Calculated properties

We ran LAK with a full core hole on r2SCAN geometries on an O atom (neighbours Ga at 1.85 Å (which has 4 O), Ga at 1.89 Å (4 O), Ga at 1.96 Å (5 O)) in amorphous In-Ga oxide (In:Ga = 1:2) (defect-free, quenched sample 2, 1 eV broadening, energy scale calibrated to ZnO's measured peak) (remark: not checked against measurements; a learned potential made the glass) and found that its O K-edge absorption cross section at the 1st of 3 peaks is 0.91 Mb, its X-ray absorption cross-section σ at the 2nd of 3 O K-edge peaks is 0.89 Mb and its peak absorption cross section σ_peak at the oxygen K edge (3rd peak out of 3) is 0.73 Mb.

We ran G0W0@ωB97X-D3(BJ)//ωB97X-D3(BJ) on gaseous InF2(NH2) (name: amidodifluoroindium) (remark: not checked against measurements) and found that its EB of occupied level 2 (numbered from the HOMO, degenerate levels grouped) is 13.3 eV, its EB of occupied level 3 (numbered from the HOMO, degenerate levels grouped) is 13.7 eV, its EB of occupied level 4 (numbered from the HOMO, degenerate levels grouped) is 14.1 eV, its EB of occupied level 5 (numbered from the HOMO, degenerate levels grouped) is 14.4 eV, its EB of occupied level 6 (numbered from the HOMO, degenerate levels grouped) is 16.0 eV and its EB of occupied level 7 (numbered from the HOMO, degenerate levels grouped) is 17.2 eV.

When the nitrogen–niobium complex (N_i–Nb_Hf) in monoclinic hafnium dioxide (charge +1, spin 1/2, about C1 symmetry, nucleus: N with 1 O at 1.33 Å, 1 Nb at 2.09 Å and 2 Hf at 2.21 to 2.46 Å, part of the defect and with the most spin) is calculated with r2SCAN on HSE06 geometries (remark: this charge is never the stable one; the sign means little, as η is near 1), the ¹⁴N quadrupole coupling constant e²qQ/h is -4.34 MHz.

When the reaction H2* → 2 H* on Ru(10-15) precovered with 2.4 PhEt per nm² (1.69 nm² cell, PhEt: ethylbenzene) is calculated with optB88-vdW//rev-vdW-DF2 (remark: the same calculation in rev-vdW-DF2 missed its lab check on clean surfaces' barriers; an adsorbed state may be short-lived; it may split as it lands; getting through the layer probably has a higher barrier; no saddle, as the path falls straight to the products), the maximum energy along the proposed reaction path, relative to the adsorbed reactant is 0.19 eV.

When a substitutional vanadium impurity at the silicon site neighboring a substitutional fluorine impurity at the carbon site in 4H-carborundum (4H polytype, charge +3, spin 1/2, on the quasi-cubic site of C and the quasi-cubic site of Si, about C1 symmetry, nucleus: Si with 4 C at 1.85 to 1.95 Å and 1 V at 2.58 Å, 2.58 Å from the atom with the most spin) is calculated with PBEsol on HSE06 geometries (remark: the isotropic part lacks core polarization), the Si-29 contact hyperfine constant is -14.8 MHz and the silicon-29 dipolar hyperfine coupling constant (A∥ − A_iso)/2 is 0.35 MHz.

We ran ωB97M-V//r2SCAN+rVV10 on the etch reaction MgO(s) + 2 Hdmae(g) → Mg(dmae)2(g) + H2O(g) (dmae = 2-dimethylaminoethoxide) of bulk MgO [Fm-3m] (remark: only r2SCAN+rVV10 has a lab check's verdict) and found that its overall energy of reaction per atom etched is 1.77 eV.

When the gas-phase dissociative ionization e⁻ + SiPhCl3 → SiCl3⁺ + Ph + 2 e⁻ is calculated with CCSD(T)//ωB97X-D3(BJ) (remark: not checked against measurements), the minimum energy thermochemically required for the reaction at 0 K is 12.28 eV.

When an O atom (neighbours Ga at 1.81 Å (which has 4 O), Ga at 1.83 Å (4 O), Zn at 2.08 Å (5 O); 2.68 Å from the defect) at an O vacancy (charge 0; the missing O was bonded to 3 Ga; nearest metals Ga at 1.6 Å, Ga at 1.7 Å, Ga at 2.3 Å, Ga at 3.2 Å and Ga at 3.3 Å) in amorphous gallium zinc oxide with an atomic Ga:Zn ratio of 5:1 is calculated with HSE06 on r2SCAN geometries (remark: such values missed their lab check; a learned potential made the glass; includes a lasting rearrangement of the glass; the sign means little, as η is near 1), the ¹⁷O quadrupolar coupling constant C_Q is 4.59 MHz and the quadrupolar asymmetry parameter ηQ is 0.93.

When the fluorine–calcium complex (F_O–Ca_Al) in corundum (aluminium oxide) (charge +2, spin 1, about C1 symmetry, nucleus: Al with 6 O at 1.80 to 2.15 Å, 2.15 Å from the atom with the most spin) is calculated with PBEsol on HSE06 geometries, the e²qQ/h of ²⁷Al is -7.04 MHz and the atomic spin population (Voronoi partitioning) is -0.002 electrons.

When a substitutional platinum impurity at the zirconium site (Pt_Zr) in m-zirconium oxide (M_tot = 1 μ_B at q = +1, M_tot = 0 μ_B at q = 0) is calculated with HSE06 hybrid DFT (remark: such values missed their lab check), the emission linewidth at 0 K for electron capture by the +1 charge state is 0.52 eV.

When potassium diffusion by exchange with a vacancy in columbium [Im-3m] (on the Nb sublattice, in a pair with one Nb vacancy) is calculated with r2SCAN meta-GGA, the Bader charge on K at the saddle point is 0.45 e, the local magnetic moment on K in the transition state is 0 Bohr magnetons, the saddle-point relaxation volume is 4.0 Å³ and the d_min(K-Nb) at the TS is 2.99 angstrom.

When the reaction Ir(hfac)(CO)2* → Ir(CO)2* + hfac* on Ir(111) precovered with 6.2 CH3 per nm² (1.61 nm² cell, hfac: hexafluoroacetylacetonate) is calculated with optB88-vdW//rev-vdW-DF2 (remark: the same calculation in rev-vdW-DF2 missed its lab check on clean surfaces' barriers; the barrier may be too high, as the path starts above the reactants' lowest state; the clean surface's value is doubtful), the ETS(covered) − ETS(clean), both relative to the gas phase is 2.36 eV.

We ran r2SCAN+rVV10 on Re/1H-MoSe2 free-standing monolayer with one Se2 double vacancy, both Se atoms of a column removed (one Re atom) (remark: not checked against measurements; leaving the opening costs more) and found that its activation energy for penetration of the sheet from the site where it lands is 1.25 eV and its trans-sheet penetration energy barrier measured from the deepest adsorption or binding site is 1.35 eV.

When the reaction Zr(MeCp)2(CH3)* → Zr(MeCp)2* + CH3* on Si-terminated ZrSi2(021) (axes c < a < b) is calculated with harmonic transition-state theory on optB88-vdW//rev-vdW-DF2 (remark: the same calculation in rev-vdW-DF2 missed its lab check on barriers; the barrier may be too low, as DFT didn't follow the whole path), the log10 kf(200 °C) in s⁻¹ is 8.4, the log10 kf(300 °C) in s⁻¹ is 9.3, the log10 kf(400 °C) in s⁻¹ is 9.9 and the log10 of the site-normalized backward rate constant in s⁻¹ at unit coverages, 300 °C is -1.6.

When indium monoarsenide [F-43m] (uniaxial tension along [100] superimposed on a constant hydrostatic tensile stress of 2 GPa, other stress components relaxed, stress and strain relative to the hydrostatic state) is calculated with r2SCAN meta-GGA, the true stress σ at a tensile strain of 1% is 0.52 GPa, the true stress σ at a tensile strain of 2.5% is 1.31 GPa, the true stress σ at a tensile strain of 5% is 2.71 GPa, the true stress σ at a tensile strain of 7.5% is 4.15 GPa, the true stress σ at a tensile strain of 10% is 5.64 GPa and the true stress σ at a tensile strain of 12.5% is 7.10 GPa.

When the Pd3Si-terminated Fe2P-type Pd2Si(0001) / 7.4 F atoms per nm² / Pd3Si2-terminated Fe2P-type Pd2Si(0001) junction (bottom to top, close-packed rows parallel, leads twinned) is calculated with r2SCAN + Landauer transport (remark: this method missed its lab check on sharp joins of pure metals; an idealized interface; may not be converged; a lower structure may exist), the specific resistance is 3.01 fΩ m², the mean electron reflectance is 58.8 % and the G/A (Landauer) is 0.1957 ×10¹⁵ S/m².